TeO2 in Fdd2, #43, +1% [010] uniaxial strain; r²SCAN; E_strain: 0.523 meV/atom; σ (uniaxial, tension positive): 1.153 GPa
Al2Zn3S5Se in R3, #146, -0.5% biaxial strain parallel to (0001); MACE-MPA-0 (machine-learned potential); E_strain: 0.351 meV/atom; mean in-plane stress σ∥ (positive = tensile): -0.516 GPa
Ag2HgGeSSe3 in Cm, +0.5% biaxial strain in the (001) plane; r²SCAN; E_strain: 0.165 meV/atom; mean in-plane stress σ∥ (positive = tensile): 0.212 GPa
Ga2ZnSTe2Se in P1, #1, +0.8% biaxial strain parallel to (100); GGA-PBEsol; E_strain: 0.723 meV/atom; mean in-plane stress σ∥ (positive = tensile): 0.553 GPa
AlB2N3 in P3m1, #156, +2% (11-20) biaxial strain, out-of-plane dimension fixed; DFT-LDA; E_strain: 13.77 meV/atom; mean in-plane stress σ∥ (positive = tensile): 14.57 GPa
GaAs in P42/mnm, +3.6% biaxial strain in the (001) plane, other dimensions held; GGA-PBEsol; E_strain: 26.12 meV/atom; mean in-plane stress σ∥ (positive = tensile): 4.372 GPa
Al3GaAsSb3 in P3m1, #156, +1.2% [0001] uniaxial strain; r2SCAN+SOC; E_strain: 1.444 meV/atom; σ (uniaxial, tension positive): 1.382 GPa
ZnMg5Te6 in P-31m, #162, +2% [0001] uniaxial strain; SG4; E_strain: 2.371 meV/atom; σ (uniaxial, tension positive): 1.384 GPa
Cu2BaGeS3Se in P1, #1, +2% biaxial strain parallel to (100); GGA-PBEsol; E_strain: 4.540 meV/atom; mean in-plane stress σ∥ (positive = tensile): 1.596 GPa
stannite HgCu2GeS4 in I-42m, #121, -1.5% [110] uniaxial strain; r²SCAN; E_strain: 1.224 meV/atom; σ (uniaxial, tension positive): -1.316 GPa
Al3CuNiCo in P3m1, #156, -0.8% biaxial strain parallel to (11-20); SevenNet-0 (machine-learned potential); E_strain: 0.954 meV/atom; mean in-plane stress σ∥ (positive = tensile): -1.633 GPa
In4S4TeSe in Imm2, +1.5% shear strain between [010] and [001]; r²SCAN; E_strain: 0.307 meV/atom; shear stress component: 0.207 GPa
NiAs-type AlAs in P63/mmc, +1.2% biaxial strain in the (0001) plane; PET-MAD-S 1.6 (machine-learned potential); E_strain: 2.663 meV/atom; mean in-plane stress σ∥ (positive = tensile): 1.933 GPa
AlGaP2 in R3m, #160, +1.5% biaxial strain parallel to (0001); N12; E_strain: 5.335 meV/atom; mean in-plane stress σ∥ (positive = tensile): 2.952 GPa
Al3NiRu2 in P-3m1, #164, +1.5% biaxial strain parallel to (0001); SevenNet-0 (machine-learned potential); E_strain: 5.107 meV/atom; mean in-plane stress σ∥ (positive = tensile): 4.093 GPa
NaBC in P6_3/mmc, #194, +3% biaxial strain parallel to (0001); TM; E_strain: 27.52 meV/atom; mean in-plane stress σ∥ (positive = tensile): 15.11 GPa